## Ni<sub>16</sub>GdBa<sub>14</sub>CsO<sub>32</sub> (Pm)
r2SCAN+U results
modulus of rigidity: 27 GPa
tensile modulus: 72 GPa

## TlCs<sub>2</sub>Br<sub>5</sub> (Pnma)
r2SCAN+rVV10 results
modulus of rigidity: 6 GPa
tensile modulus: 16 GPa

## CdHg<sub>2</sub>Se<sub>2</sub>S (Cmc2<sub>1</sub>)
r2SCAN+rVV10 results
modulus of rigidity: 13 GPa
tensile modulus: 37 GPa

## SnGe<sub>8</sub> (P-3)
r2SCAN+rVV10 results
modulus of rigidity: 50 GPa
tensile modulus: 120 GPa

## Al<sub>5</sub>CuNi<sub>2</sub> (R-3m)
r2SCAN results
modulus of rigidity: 79 GPa
tensile modulus: 197 GPa

## Nb<sub>3</sub>CsO<sub>6</sub> (R-3)
r2SCAN results
modulus of rigidity: 38 GPa
tensile modulus: 97 GPa

## SnHfLu<sub>2</sub>S<sub>6</sub> (R3)
r2SCAN+rVV10 results
modulus of rigidity: 29 GPa
tensile modulus: 77 GPa

## Li4FeNb3O12 (R3)
r2SCAN results
modulus of rigidity: 72 GPa
tensile modulus: 182 GPa